DFT results

Ge6SiO8 (F-43m) / DFT-PBEsol / mean electron mass 0.55 electron masses
Ba3SrI4Br4 (Pm) / DFT (r2SCAN) / mean electron mass 0.53 electron masses
Ca2KRbP2 (P4mm) / hybrid DFT (HSE06) / mean electron mass 0.28 electron masses
Al2Au2SeS3 (Pm) / r2SCAN+rVV10+SOC / mean electron mass 0.36 electron masses
InCdRbI6 (P312) / r2SCAN+D3(BJ)-ATM / mean electron mass 0.64 electron masses
AuNaCs3I2Cl (Pm) / DFT-PBEsol (remark: doubtful) / mean electron mass 0.64 electron masses
Zn3CdS2Se2 (R3m) / DFT (r2SCAN) / mean electron mass 0.15 electron masses
InBiNa2Te4 (P2/m) / HSE12s / mean electron mass 0.29 electron masses
MgCdSi2S6 (R3) / r2SCAN+D3(BJ)-ATM / mean electron mass 0.52 electron masses
CdMgBe2Se4 (I-4) / DFT (r2SCAN) / mean electron mass 0.22 electron masses
GaNaBr3 (C2/m) / DFT-PBEsol / mean electron mass 1.14 electron masses
NbLaCa2O6 (C2/m) / DFT (r2SCAN) / mean electron mass 0.94 electron masses
In2ScLuN4 (P2/m) / DFT (r2SCAN) / mean electron mass 0.25 electron masses
AlPSnS (P3m1) / DFT (LDA) / mean electron mass 0.42 electron masses
InSnAsSe (P3m1) / r2SCAN+rVV10 / mean electron mass 0.13 electron masses
NbTl2NaSe4 (I-42m) / vdW-DF-cx (remark: doubtful) / mean electron mass 0.91 electron masses
Ba2Se2S (P-1) / TM / mean electron mass 0.39 electron masses
Sr2SiO4 (P21/m) / AM05 / mean electron mass 0.44 electron masses
NbAlO4 (P2/c) / SOGGA / mean electron mass 1.31 electron masses
MgSbS2Cl (C2/m) / DFT-PBEsol / mean electron mass 0.38 electron masses
BiY2SbSe6 (Pm) / WC / mean electron mass 0.57 electron masses
ZnCu2SiSTe3 (Cm) / LAK / mean electron mass 0.27 electron masses
NaInS2 (R3m) / DFT (r2SCAN) / mean electron mass 0.53 electron masses
TiLiNO (P-6m2) / SCAN (remark: doubtful) / mean electron mass 0.71 electron masses
CdAgCsSe2 (Cmme) / r2SCAN+D3(BJ)-ATM / mean electron mass 0.28 electron masses
ScPOTeSe2 (P1) / DFT (r2SCAN) / mean electron mass 1.00 electron masses
Li2CsAsBr6 (R-3) / DFT (r2SCAN) (remark: doubtful) / mean electron mass 0.98 electron masses
PtSrH4 (Immm) / OFR2 / mean electron mass 0.29 electron masses
NbFr2SeI3Cl2 (Cm) / r2SCAN+D3(BJ)-ATM / mean electron mass 1.38 electron masses
Ga2CaSiP3N (Cm) / DFT (r2SCAN) / mean electron mass 0.19 electron masses
Zn3MgCd2Te6 (P1) / PBEsol+U / mean electron mass 0.09 electron masses
Ge2O3 (R-3) / DFT (r2SCAN) / mean electron mass 1.19 electron masses